Computed values

| crystal | symmetry | functional | result |
|---|---|---|---|
| BiTlNa$_2$Cl$_6$ | R3 | r2SCAN+rVV10 | E(VB) − E(VB−1) 0.52 eV |
| Ga$_3$Ni$_2$Zr | P6/mmm | r²SCAN | imaginary part of the interband dielectric function at 3 eV 16; imaginary part of the interband dielectric function at 5 eV 12 |
| FeZnGe$_2$O$_6$ | P2$_1$/c | r2SCAN+U shifted to the HSE06 gap | computed onset–gap separation (E$_{onset}$ − E$_{gap}$) 2.15 eV; threshold energy for direct absorption of 10 per micrometer 4.85 eV; direct absorption coefficient at 589 nm 0.041 per μm; ideal solar cell efficiency η (thickness L = 0.5 μm, direct absorption) 1.9 % |
| Sc$_2$PTe | R$\bar{3}$m | r²SCAN | spectral extent of optical hyperbolicity 0.42 eV; interband ε$_2$ averaged over 800–2500 nm 3.8 |